Computed values

When orthorhombic Ga3InP2As2 (space group Fmm2, No. 42) is calculated with PBE+D4, the ΔE_mix vs. P-4m2 In2PAs and P-4m2 Ga2PAs is 13.71 meV atom⁻¹.